Lu2RuO6 (space group C2/c) / HSE06 / V/N 12.2 Å³ per atom
LiMg2Cr8GaC4 (space group Ama2), (001) face / r2SCAN / surface energy γ 1.41 J/m^2
TiMo2Mn2Ru4Zn2Sb (space group I4/mmm), (100) face / r2SCAN / electron work function 4.48 eV
Co3Pd5 (space group Cmmm) / r2SCAN / mass density 10.72 g/cm³ / E_coh per atom 4.31 eV atom⁻¹
CdMnGeO4 (space group Pnma), (110) surface / r2SCAN+U+rVV10 / surface energy γ 1.22 J/m^2
Hf16O31(O2) (space group P1), no spin / r2SCAN+rVV10 / V/N 11.4 Å³ per atom
orthorhombic BeSiN2 (space group Pna21) / HSE06 / ΔHf -1.31 eV atom⁻¹
TaNb2N5 (space group Cmc21) / r2SCANh / V/N 12.7 Å³ per atom
NdTiTe3 (space group C2/m) / HSE06+D3 / V/N 27.4 Å³ per atom
Ni2MoS5 (space group Pm) / r2SCAN+rVV10 / net spin moment 0.00 μB per atom
KAlBi (space group P4/nmm) / r2SCAN / V/N 34.7 Å³ per atom
Ta3Os2C3 (space group I4/mmm) / r2SCAN / V/N 12.0 Å³ per atom
Hf2TiNbAl2 (space group P-4m2) / r2SCAN / V/N 18.8 Å³ per atom
Ga5C4 (space group P-1) / r2SCAN / mass density 4.91 g/cm³ / E_hull (compound itself excluded from the hull) 36 meV per atom / E_coh per atom 4.93 eV atom⁻¹ / DOS at the Fermi level 0.14 per eV per atom
PO2 (space group Pnma) / r2SCAN+rVV10 / mass density 2.92 g/cm³ / E_hull (compound itself excluded from the hull) 8 meV per atom / E_coh per atom 5.09 eV atom⁻¹; vs lab value: P2O4 (phase not stated): density = 2.54 g/cm³ (molecular formula P4O8)
Ti4VMoC3N3 (space group R3m) / r2SCAN / K0 304 GPa
Mg2IrO4 (space group C2221), no spin / r2SCAN / mass density 6.69 g/cm³ / E_coh per atom 5.17 eV atom⁻¹
YNiTiS5 (space group P3) / r2SCAN+rVV10 / largest local moment 0.66 μ_B / magnetisation μ0M 0.00 T / unsigned degree of spin polarisation at EF 0.00 % / energy advantage of parallel spin alignment over the best alternative arrangement -20 meV per magnetic atom
Sb2B3N3TeBr (space group P321) / r2SCAN+rVV10 / V/N 20.5 Å³ per atom
CuTiSbS4 (space group Pnma) / r2SCAN+rVV10 / ΔHf -0.80 eV atom⁻¹
CrRu3Al2 (space group P-3m1) / r2SCAN (remark: the magnetic order is undecided) / net spin moment 0.00 μB per atom
Fe6PdCuAl8 (space group P4/mmm) / r2SCAN (remark: the magnetic order is undecided) / net spin moment 0.30 μB per atom
Na3Zn2P3 (space group Imma), no spin / r2SCAN / V/N 19.7 Å³ per atom
ScAs3Se6 (space group C2/c) / r2SCAN / net spin moment 0.00 μB per atom